Calculated properties

## AlEt3 adsorbed on bare W(110), coverage 0.88 per nm², intact
rev-vdW-DF2 results
remark: at best metastable, as a reacted form is lower in r2SCAN+rVV10
shortest bond from adsorbate Al to surface W: 2.65 Å